Calculated properties

compound, symmetry, system, method, net magnetic moment μ [Bohr magnetons per atom]
Cu2CeAg, P6_3/mmc, -, r2SCAN meta-GGA, 0.2
InRh2Pu2, P4/mbm, -, HSE06 hybrid DFT, 2.0
Zn6CuMn, P4/mmm, -, PBEsol+SOC, 0.4
PdPtFe4, F-43m, -, r2SCAN+rVV10, 2.0
PuNTe, P4/nmm, -, rVV10, 1.2
Co4Cu3, I4/mmm, -, r2SCAN+SOC, 1.0
TbNaSe2, R-3m, -1.5% biaxial strain parallel to (11-20), HSE06 hybrid DFT, 1.5
USb, P63/mmc, started as wurtzite, PBEsol+SOC, 1.3
Cr2VTiN4, Pmmm, at p = 6 GPa, TASK, 0.9
Hg3Mn3S4Te2, P3m1, same cell size and shape as Zn3Hg3S4Te2, optPBE-vdW, 1.2
MoRuCo, P63/mmc, on the lattice of TaRuCo, DFT-LDA, 0.0
Mo2Ir3Co3, P-6m2, -, LDA (VWN), 0.2